Computed values

[rev-vdW-DF2 on r2SCAN+rVV10 geometries] one N2 molecule on free-standing monolayer 1H-MoS2 with a vacancy of one Mo and three of its S neighbours (cut from the upper face) (remark: r2SCAN+rVV10 missed its lab check on the few such cases measured; the defect has reconstructed, with an atom moved to another site): adsorption energy (in its physisorption well on the upper side, negative if bound) = -0.128 eV
[BEEF-vdW on rescaled rev-vdW-DF2 geometries] N_ad on the (0001) face of Ti, 1.9 N atoms/nm², most stable site (remark: the same calculation in rev-vdW-DF2 missed its lab check on pure metals; magnetic, but relaxed without spin): adsorption energy (N taken from gaseous NH3 minus 3/2 H2, negative if exothermic) = -1.96 eV
[r2SCAN+rVV10] one Ar atom on free-standing graphene with a 16-atom hole (four rings, fused as in pyrene) whose 10 rim atoms are replaced by O (remark: r2SCAN+rVV10 missed its lab check on the few such cases measured): adsorption energy (in its physisorption well, negative if bound) = -0.080 eV
[r2SCAN+rVV10] clean (110) surface of AlAs, reaction InCH3(g) → InCH3* (adsorption of a growth species), 1.36 nm² cell (remark: not checked against measurements): adsorption energy (negative if bound) = -1.97 eV
[rev-vdW-DF2] atomic H on the N-terminated ε-TaN(10-11) surface, 1.2 H atoms/nm², most stable site (remark: this method missed its lab check on pure metals): adsorption energy (H taken from gaseous ½ H2, negative if exothermic) = -0.96 eV
[rev-vdW-DF2//r2SCAN+rVV10] clean (110) surface of GaP, reaction P2(g) → P2* (adsorption of a growth species), 1.25 nm² cell (remark: not checked against measurements): adsorption energy (negative if bound) = -1.15 eV
[RPBE//r2SCAN+rVV10] clean GaAs(001)-c(4×4)α surface, reaction GaCl(g) → GaCl* (adsorption of a growth species), 1.28 nm² cell (remark: not checked against measurements; a bond of the slab itself opens): adsorption energy (negative if bound) = -0.59 eV
[BEEF-vdW on rescaled rev-vdW-DF2 geometries] atomic B on the TiN(100) surface, 1.4 B atoms/nm², most stable site (remark: the same calculation in rev-vdW-DF2 missed its lab check on pure metals): adsorption energy (B taken from gaseous BH3 minus 3/2 H2, negative if exothermic) = 0.86 eV
[rev-vdW-DF2] atomic B on the stepped (211) facet of Ir, 1.4 B atoms/nm², most stable site (remark: this method missed its lab check on pure metals): adsorption energy (B taken from gaseous BH3 minus 3/2 H2, negative if exothermic) = -2.15 eV
[rev-vdW-DF2] atomic B on the ferromagnetic Ni(111) surface, 2.1 B atoms/nm², most stable site (remark: this method missed its lab check on pure metals): adsorption energy (B taken from gaseous BH3 minus 3/2 H2, negative if exothermic) = -0.58 eV
[r2SCAN+rVV10] one HCl molecule on free-standing graphene with a 16-atom hole (four rings, fused as in pyrene) whose 10 rim atoms are replaced by O (remark: r2SCAN+rVV10 missed its lab check on the few such cases measured): adsorption energy (in its physisorption well, negative if bound) = -0.168 eV
[HSE06-D3(BJ) on r2SCAN+rVV10 geometries] one Kr atom on free-standing monolayer h-BN with a triangular 16-atom hole (ten B and six N) whose 12 rim atoms are replaced by O, the relaxed defect's two sides differ, and one is called the upper (remark: r2SCAN+rVV10 missed its lab check on the few such cases measured): adsorption energy (in its physisorption well on the upper side, negative if bound) = -0.090 eV